Calculated properties

Formula  Space group  Case  Functional  Theoretical largest energy gap near the Fermi level [eV]  Theoretical energy separation between the highest filled and lowest empty states [eV]  experiment
TaAgO3  R-3c, No. 167  neutral tantalum-on-silver antisite defect (TaAg), 30-site supercell  HSE06@PBE  1.945  0.910  -
AlSc2Y2N5  Cm, No. 8  -  DFT-LDA  0.362  0.362  -
zinc-blende BeSe  F-43m, No. 216  -  PBE+D3(BJ)  2.612  2.612  band gap = 4.0 eV
SnGeSe4  I-4, No. 82  neutral missing tin atom (VSn), (001)-oriented, in-plane biaxial strain of +0.8%, supercell size 30 atoms  PBE+D3  0.668  0.668  -